Calculated properties

(2×1) Ge(100) with one fluorine atom chemisorbed on each atom of the surface dimers, etch step (*Ge)GeF3 + HCl(g) → *GeH + GeClF3(g) (HCl breaking the last Ge-Ge back bond; once the site has reacted with 2 F2), 1.28 nm² supercell
functional: transition-state theory on r2SCAN+rVV10
remark: this method missed its lab check on barriers; other bonds change too; the products lie above the transition state
log10 of the rate of crossing the barrier in s⁻¹ (from the gas at 1 Torr, per free site, 25 °C): -17.0
log10 of the rate of crossing the barrier in s⁻¹ (from the gas at 1 Torr, per free site, 250 °C): -8.7
log10 of the rate of crossing the barrier in s⁻¹ (from the gas at 1 Torr, per free site, 600 °C): -4.1
log10 of the rate constant of crossing the barrier in s⁻¹ (from the adsorbed state, 25 °C): -13.4
log10 of the rate constant of crossing the barrier in s⁻¹ (from the adsorbed state, 250 °C): -2.4
log10 of the rate constant of crossing the barrier in s⁻¹ (from the adsorbed state, 600 °C): 3.5

a-SiO2 with a surface fluorine concentration of 4.1 at./nm², etch step (*O)SiF3 + CF2(g) → SiF3-CF2-*O (CF2 inserting into the Si-O back bond; once the site has reacted with 2 HF), pre-reaction Si–F 1.56/1.57/1.57 Å, Si–O 1.60 Å at the reacting Si, 1.60 Å bond cleaved, 1.45 nm² in-plane cell
functional: transition-state theory on HSE06-D3(BJ)//r2SCAN+rVV10 with a CCSD(T) cluster correction
remark: r2SCAN+rVV10 missed its lab check on barriers; one patch of a glass that a learned potential made; one site of one small amorphous model; the surface is metastable, as it has a lower form
log10 of the rate of crossing the barrier in s⁻¹ (from the gas at 1 Torr, per free site, 25 °C): -19.4
log10 of the rate of crossing the barrier in s⁻¹ (from the gas at 1 Torr, per free site, 250 °C): -11.2
log10 of the rate of crossing the barrier in s⁻¹ (from the gas at 1 Torr, per free site, 600 °C): -6.7
log10 of the rate constant of crossing the barrier in s⁻¹ (from the adsorbed state, 25 °C): -12.7
log10 of the rate constant of crossing the barrier in s⁻¹ (from the adsorbed state, 250 °C): -3.4

(0001)-oriented β-Si3N4 covered by NH2 and NH species at respective areal densities of 6.0 and 6.0 per nm², etch step (*N)2(*NH)ZrF + HF(g) → (*N)2ZrF2···*NH2 (HF adding across the Zr-N back bond (to *NH); Zr in place of the reacting Si atom; the site also has a dative bond to *NH), 1.50 nm² supercell
functional: transition-state theory on r2SCAN+rVV10
remark: this method missed its lab check on barriers
log10 of the rate of crossing the barrier in s⁻¹ (from the gas at 1 Torr, per free site, 250 °C): 4.3
log10 of the rate of crossing the barrier in s⁻¹ (from the gas at 1 Torr, per free site, 600 °C): 3.9
log10 of the rate constant of crossing the barrier in s⁻¹ (from the adsorbed state, 25 °C): 2.0
log10 of the rate constant of crossing the barrier in s⁻¹ (from the adsorbed state, 250 °C): 6.8
log10 of the rate constant of crossing the barrier in s⁻¹ (from the adsorbed state, 600 °C): 9.5

diamond(111), with one H on each top C atom, etch step (*C)3CH + CF3(g) → (*C)3C• + CHF3(g) (CF3• taking H), 0.88 nm² cell
functional: transition-state theory on HSE06-D3(BJ)//r2SCAN+rVV10
remark: this method missed its lab check on barriers; semilocal DFT tends to lower or remove radicals' barriers
log10 of the rate of crossing the barrier in s⁻¹ (from the gas at 1 Torr, per free site, 25 °C): 1.4
log10 of the rate of crossing the barrier in s⁻¹ (from the gas at 1 Torr, per free site, 250 °C): 1.8
log10 of the rate of crossing the barrier in s⁻¹ (from the gas at 1 Torr, per free site, 600 °C): 2.2
log10 of the rate constant of crossing the barrier in s⁻¹ (from the adsorbed state, 25 °C): 9.4
log10 of the rate constant of crossing the barrier in s⁻¹ (from the adsorbed state, 250 °C): 10.4